With HSE06, we obtain for a Ga vacancy near the interface of Al2O3 on Ga-terminated GaAs(001) (3.2 Å into the GaAs from interface 1, the upper cation-terminated (001) face of GaAs against Al2O3, at a site bonded to 4 As) (remark: one site in one model) a net spin moment (charge state -2) of 1 μB, a shortest distance across the vacancy, As-As (charge state -2) of 3.53 Å and a largest Hirshfeld spin of one atom, on As (charge state -2) of 0.45 μB.
Calculations on the reaction CH3CH2I* → C2H5* + I* on Ru(0001) precovered with 1.9 (MeCp) per nm² (1.59 nm² cell) with optB88-vdW//rev-vdW-DF2 (remark: not checked against measurements) yield a reaction energy (each species adsorbed separately) of -1.53 eV.
Calculations on a Si dangling bond (O_3≡Si•) near the interface of nitrided SiO₂ on Si-strained Si₀.₇₅Ge₀.₂₅(110) (6.1 Å into the amorphous SiO2 from interface 1, total charge 0, reaction: Si• + HF → Si-F + H) with HSE06 (remark: one path at one site in one model; the released atom ends up bonded, not free; not checked against measurements) yield a reverse barrier of 2.62 eV.
Calculations on Ni at the Σ17 (530)[001] symmetric tilt grain boundary in bcc Mo (substituting for Mo, 3.46 solute atoms per nm²) with r²SCAN yield a shortest Ni-Mo distance of 2.37 Å, a Bader charge of the Ni solute of -0.68 e and an expansion normal to the boundary, relative to the clean one of -0.21 Å.
With r2SCAN + T-matrix and Boltzmann transport, we obtain for a substitutional Ir impurity at the Al site in w-AlN (orientation-averaged, defect charge -1, spin moment 3 μB, concentration 1·10²⁰ cm⁻³, neglecting scattering by free electrons and holes) (remark: this method missed its lab check on dopants that give free carriers; the defect's scattering is probably a little low; leaves out scattering by the defect's spin or reorientation) a reduction of the lattice thermal conductivity at 300 K of 67 % and an added thermal resistivity at 300 K of 6.0 m K/kW.
Calculations on an O atom (neighbours Ga at 1.90 Å (which has 4 O), Zn at 1.95 Å (5 O), Zn at 1.96 Å (4 O); 2.51 Å from the defect) at interstitial H (charge -1; as H on metal; nearest metals Zn at 1.6 Å, Ga at 1.8 Å, Zn at 2.4 Å, Ga at 3.0 Å and Zn at 3.1 Å) in amorphous Ga-Zn oxide (Ga:Zn = 1:1) with HSE06 ΔSCF on r2SCAN geometries (remark: not checked against measurements; a learned potential made the glass; usually not the lowest form at this charge; without the cell's charged background, about 0.2 eV higher per unit of positive charge) yield a core-level O 1s binding-energy shift (relative to its element's mean in the defect-free film) of -0.76 eV.
With rev-vdW-DF2//r2SCAN+rVV10, we obtain for the ligand transfer F* + AlCl(CH3)2 → Cl* + AlF(CH3)2, which hands Cl to a top Ga atom (originally bonded to 3 F and 2 O) on fluorinated β-Ga₂O₃(010) with 11.6×10¹⁴ F/cm² (A = 1.37 nm² per surface cell) (remark: r2SCAN+rVV10 missed its lab check on barriers; a higher saddle may lie on the way; a lower path may exist; a more strongly bound state lies off this path; the ligand ends on another atom; the surface is metastable, as it has a lower form) an overall barrier (largest rise from any state to a later one, desorption included) of 1.41 eV.
Calculations on the gas-phase insertion TaH3Cp2 + SiF2 → TaH2(SiHF2)Cp2 with transition-state theory with Eckart tunneling on PW6B95-D3(BJ)//ωB97X-D3(BJ) (remark: the same calculation in ωB97M-V missed its lab check on rates; overstated, as the saddle lies below the reactants; may be far slower at low pressure) yield a log10 of the rate constant in cm³ molecule⁻¹ s⁻¹ (100 °C, high-pressure limit) of -10.9, a log10 of the rate constant in cm³ molecule⁻¹ s⁻¹ (200 °C, high-pressure limit) of -11.8, a log10 of the rate constant in cm³ molecule⁻¹ s⁻¹ (300 °C, high-pressure limit) of -12.3 and a log10 of the rate constant in cm³ molecule⁻¹ s⁻¹ (400 °C, high-pressure limit) of -12.7.